Q: What does DFT-r2SCAN give for W2TbLiO8 in No. 1?
A: The ρ_calc is 7.53 g/cm^3.

Q: What does rev-vdW-DF2 give for PbHf2H2 in No. 164?
A: The ρ_calc is 12.91 g/cm^3 and the electronic DOS g(E_F) is 0.49 per eV per atom.